Calculated properties

PdIn2 (Fm-3m), (111) surface, 7.3 Å film
functional: hybrid DFT (HSE06)
remark: doubtful
electronic DOS in a window of about ±0.2 eV centered on the Fermi energy: 0.392 states/eV per atom

PtAgCu2 (P4/mmm), (110) surface, 3.9 Å film
functional: r²SCAN+SOC
remark: doubtful
electronic DOS in a window of about ±0.2 eV centered on the Fermi energy: 0.485 states/eV per atom

LaBa<sub>3</sub>O<sub>4</sub>(010) surface (C2/m), 7.5 Å slab
functional: vdW-DF-cx
electronic DOS in a window of about ±0.2 eV centered on the Fermi energy: 0.424 states/eV per atom

Cu<sub>5</sub>Au (Cmmm)
functional: hybrid DFT (HSE06)
electronic DOS in a window of about ±0.2 eV centered on the Fermi energy: 0.240 states/eV per atom